Simulation summary

| compound | symmetry | system | functional | V/N [Å^3/atom] |
|---|---|---|---|---|
| Pb2ZnSeTe2 | P3m1 | at 3 GPa | r2SCAN+D3(BJ) | 27.1 |